DFT results

| Formula | Symmetry | System | Theory | Result |
|---|---|---|---|---|
| CO<sub>2</sub> | R-3m | - | DD-RSH-CAM | calculated E<sub>g</sub>^dir − E<sub>g</sub> (DD-RSH-CAM) 1.02 eV |
| Cs<sub>2</sub>Sr<sub>2</sub>TiNb<sub>2</sub>O<sub>10</sub> | Fmm2 | - | r2SCAN | ΔE<sub>f</sub> -3.02 eV/atom |
| Ti<sub>2</sub>CN | R-3m | hafnium dissolved at low concentration | r2SCAN | solution energy of Hf on the Ti site -1.79 eV; solution energy of Hf on the Ti site at saturation 0.43 eV; misfit volume of substitutional hafnium on the titanium sublattice 5.2 Å3 |
| ZnH(OH) | P2<sub>1</sub> | - | r2SCAN+rVV10 | calculated minimum direct energy gap 3.91 eV |
| Sr<sub>6</sub>Mg<sub>2</sub>As<sub>2</sub>Te<sub>5</sub> | R-3m | - | r2SCAN+rVV10 | average volume per atom 32.8 A^3/atom |
| CaZr<sub>2</sub>O<sub>4</sub> | Cmcm | - | r2SCAN | ΔE<sub>f</sub> -3.24 eV/atom |
| Cs<sub>2</sub>AgSbTe<sub>4</sub> | Fddd | neutral Ag vacancy defect (VAg), silver-rich environment | r2SCAN | defect formation enthalpy ΔH<sub>f</sub> 0.79 eV |
| Al3CrO6 | R3 | - | r2SCAN | ΔE<sub>f</sub> -3.07 eV/atom |
| Zr<sub>4</sub>O<sub>6</sub>(OH)<sub>4</sub>·H<sub>2</sub>O | C2/c | - | r2SCAN | theoretical density 4.44 g cm⁻³; E<sub>compound</sub> − E<sub>competing</sub> phases 40 meV/atom; E<sub>coh</sub> 5.79 eV/atom |
| Li<sub>7</sub>MgGa<sub>3</sub>Al<sub>4</sub>O<sub>15</sub> | C2/m | - | r2SCAN | ΔE<sub>f</sub> -2.64 eV/atom |
| K<sub>2</sub>VO(P<sub>2</sub>O<sub>7</sub>) | P2<sub>1</sub>2<sub>1</sub>2<sub>1</sub> | - | r2SCAN+U | modulus of rigidity (G) 19 GPa; Young's modulus 48 GPa |
| Co<sub>3</sub>NiSi<sub>4</sub> (11-20) | R3 | without spin polarization | r2SCAN | surface energy 1.84 J/m² |
| Ag<sub>8</sub>CdIn<sub>7</sub>Te<sub>8</sub>S<sub>7</sub>I | P1 | - | HSEsol | average volume per atom 28.8 A^3/atom |
| Pt<sub>4</sub>AlSn<sub>3</sub>Te<sub>4</sub> | P1 | - | r2SCAN+rVV10 | bulk modulus B 112 GPa |
| Sb2Te2S | R-3m | - | r2SCAN+rVV10 | ΔE<sub>f</sub> -0.19 eV/atom |
| RuPdZnTe | P-4m2 | - | r2SCAN | bulk modulus B 37 GPa |